Calculated properties

the reaction Ni(tmeda)Cl2* + AlI2* → Ni(tmeda)Cl* + AlClI2* on Al/Ni-terminated NiAl(110) (tmeda: tetramethylethylenediamine) was studied in rev-vdW-DF2 (remark: this method missed its lab check; further bonds break past the saddle), where its E_act vs. separately adsorbed reactants equals 0.02 eV. Within LAK with a full core hole on r2SCAN geometries, an O atom (neighbours Ga at 1.88 Å (which has 4 O), Zn at 1.97 Å (4 O), In at 2.06 Å (4 O); 2.78 Å from the defect) at an O vacancy (charge +2; the missing O was bonded to 3 In and 1 Ga; nearest metals Ga at 2.1 Å, In at 2.3 Å, In at 2.4 Å, In at 2.5 Å and Zn at 3.1 Å) in InGaZnO4 in the amorphous state (remark: such values missed their lab check; a learned potential made the glass; includes a lasting rearrangement of the glass) is found to have an O K-edge NEXAFS onset shift referenced to the same atom without the defect of -0.18 eV and an O K-edge XAS centroid shift vs. the same atom in the defect-free structure of 0.12 eV. Within RPBE ΔSCF on r2SCAN+rVV10 geometries, a surface Ru atom (bonded to 9 Ru, and to Cl and Al of the adsorbate; level with the adsorbate-free surface's top heavy atom) beside reacted AlCl3 (split into AlCl2 (on Ru) and Cl (on Ru)) on bare Ru(0001) (coverage 0.99 per nm²) (remark: its lab check passed, but had no case like this; other products may be lower) is found to have a Ru 3d5/2 core-level binding energy (CLBE, Fermi-level reference, aligned to one measured peak) of 279.80 eV and a ΔBE(Ru 3d5/2) vs. the substrate peak of -0.19 eV. Within rev-vdW-DF2//r2SCAN+rVV10, an inhibitor layer of butylamine (bound by BuNH2 → C4H10N* + ½ H2) on bare TiN(100) (1.78 nm² cell) (remark: r2SCAN+rVV10 missed its lab check on layers' densities and losses; its electronic state is in doubt) is found to have a stepwise reaction energy per added molecule for a coverage increase from 5.6 to 6.2 molecules/nm² of 0.26 eV. Si(OEt)4 adsorbed on Si(111), with one CH3 on each top Si atom (adsorbed without dissociation, 0.87/nm²) was studied in ωB97M-V//r2SCAN+rVV10 (remark: not checked against measurements), where its adsorbate binding energy Eb (more negative = stronger binding) equals -0.68 eV. Within r2SCAN+rVV10, the reaction Si-O + NH3 → Si-NH2 + H-O of one molecule with one Si-O bond in Al2SiO5 in the amorphous state (single representative site, bond length 1.57 Å, bond angle 162° at the leaving O, nearest neighbors 4 O for the attacked Si and 1 Si and 1 Al for the leaving O) (remark: barely checked against measurements; a learned potential made the glass; other bonds change too; probably about 0.2 eV too low, to judge by coupled cluster on molecules; the search is unsure in glasses with a metal; the attacked bond doesn't fully break) is found to have a reaction barrier measured from the free molecule and the empty glass of 2.01 eV. A Zn atom (bonded to 2 Cl, and to 3 Cu of the surface) of intact adsorbed ZnCl2 on uncovered (111) face of copper (adsorption density 1.14 nm⁻²) was studied in r2SCAN ΔSCF on r2SCAN+rVV10 geometries (remark: not checked against measurements; at best metastable, as a reacted form is lower), where its XPS chemical shift of Zn 2p3/2 vs. Zn bonded to 2 Cl in ZnCl2(g) (adsorbate-free surface work function added) equals -4.26 eV, its Zn 2p3/2 binding-energy shift excluding final-state relaxation, with the pre-adsorption surface work function added (reference: Zn bonded to 2 Cl in gas-phase ZnCl2) equals -0.85 eV and its relaxation contribution to the Zn 2p3/2 chemical shift relative to Zn bonded to 2 Cl in the free ZnCl2 molecule, after addition of the adsorbate-free substrate's work function equals -3.41 eV. Within RPBE at r2SCAN's lattice, a fluorine interstitial defect complexed with a hydrogen interstitial defect (F_{i}–H_{i}) in alpha-quartz silica in P3221 (charge state 0, C1 symmetry) is found to have a length of the H–O bond at the defect center in a supercell of 72 lattice sites with single-k-point sampling of 0.977 Å, a H···O separation between the defect's hydrogen atom and the nearest acceptor it points towards in the 72-site cell with a single k-point of 2.06 Å and a length of the F–Si bond at the defect center in a supercell of 72 lattice sites with single-k-point sampling of 1.633 Å. Within HSE, B on C's site next to B on Si's site in 4H-SiC in P63mc (4H polytype, charge -1, spin 1/2, on the hexagonal site of Si and the quasi-cubic site of C, about Cs symmetry, nucleus: B with 3 C at 1.69 to 1.70 Å, part of the defect, 2.05 Å from the atom with the most spin) (remark: in a test radical the isotropic part was over 25% off the all-electron value) is found to have a smallest-magnitude principal value of the ¹¹B hyperfine tensor of -6.20 MHz, a principal ¹¹B hyperfine coupling constant with the second-largest absolute value of -6.23 MHz, a ¹¹B principal hyperfine component Azz (largest in magnitude) of 46.0 MHz and a core spin-polarisation contribution to the ¹¹B Fermi contact term of -20.6 MHz. the gas-phase dissociation GaEtCl2⁺ → GaCl2⁺ + C2H5 was studied in ωB97M-V//ωB97X-D3(BJ) (remark: not checked against measurements), where its energy of dissociation at 0 K equals 1.46 eV. Within r2SCAN with semicore states, an O atom (bonded to 1 Ga and 2 Zn at 1.83 to 1.95 Å) in amorphous In-Ga-Zn-O (In:Ga:Zn = 1:3:6) (pristine structure from quench run 2) (remark: such values missed their lab check; a learned potential made the glass; the sign means little, as η is near 1) is found to have a C_Q(¹⁷O) of -4.02 MHz. WF6 + Si2H6 → WHF5 + SiH3SiH2F (gas-phase ligand exchange) was studied in transition-state theory with Eckart tunneling on CCSD(T)//ωB97X-D3(BJ) (remark: not checked against measurements; its basis overbinds saddles with such heavy atoms, so the barrier is probably too low), where its common logarithm of the high-pressure limiting rate coefficient in cm³ molecule⁻¹ s⁻¹ at 100 °C equals -29.5, its common logarithm of the high-pressure limiting rate coefficient in cm³ molecule⁻¹ s⁻¹ at 200 °C equals -26.2, its common logarithm of the high-pressure limiting rate coefficient in cm³ molecule⁻¹ s⁻¹ at 300 °C equals -24.1 and its common logarithm of the high-pressure limiting rate coefficient in cm³ molecule⁻¹ s⁻¹ at 400 °C equals -22.5.